* shorted Hf0.5Zr0.5O2-based FeCAP (Pca21 phase, (111) orientation) with Rh(111) electrodes, 6 cation planes thick, ordered alloy, fcc Rh strained to fit the film, abrupt single-domain model, polarization counted from cubic fluorite, with 1/2 O added for each outermost cation at its top interface, polarized away from the top interface: RPBE on r2SCAN+rVV10 geometries (remark: the same calculation in HSE06 missed its lab check) electron barrier (interface that the polarization points away from) 2.37 eV, electron barrier (interface that the polarization points toward) 2.00 eV, hole barrier (interface that the polarization points away from) 1.74 eV, hole barrier (interface that the polarization points toward) 2.11 eV
* a shorted capacitor of wurtzite AlN (0001) between Ru(0001) electrodes, 8 cation planes thick, hcp Ru strained to fit the film, abrupt single-domain model, with 2/3 N added for each outermost cation at its top interface, polarized toward the top interface: PBEsol with a finer k-mesh on r2SCAN+rVV10 geometries (remark: the same calculation in HSE06 missed its lab check) electron barrier (interface that the polarization points away from) 2.61 eV, electron barrier (interface that the polarization points toward) 2.53 eV, hole barrier (interface that the polarization points away from) 1.61 eV, hole barrier (interface that the polarization points toward) 1.69 eV
* shorted FeCAP made of (001)-oriented Pca21 ZrO2 and Mo(110) electrodes, 8 cation planes thick, bcc Mo strained to fit the film, abrupt single-domain model, polarization counted from cubic fluorite, with 1/2 O added and 1/2 H added for each outermost cation at its top interface, polarized away from the top interface: PBEsol on r2SCAN+rVV10 geometries (remark: the same calculation in HSE06 missed its lab check) electron barrier (interface that the polarization points away from) 1.02 eV, electron barrier (interface that the polarization points toward) 1.15 eV, hole barrier (interface that the polarization points away from) 2.81 eV, hole barrier (interface that the polarization points toward) 2.68 eV
* shorted FeCAP made of (001)-oriented Pca21 HfO2 and Mo(110) electrodes, 8 cation planes thick, bcc Mo strained to fit the film, abrupt single-domain model, polarization counted from cubic fluorite, with 1 O added for each outermost cation at its top interface, polarized toward the top interface: HSE06 band edges on the r2SCAN+rVV10 line-up (remark: this method missed its lab check) electron barrier (interface that the polarization points away from) 2.29 eV, electron barrier (interface that the polarization points toward) 2.33 eV, hole barrier (interface that the polarization points away from) 3.83 eV, hole barrier (interface that the polarization points toward) 3.79 eV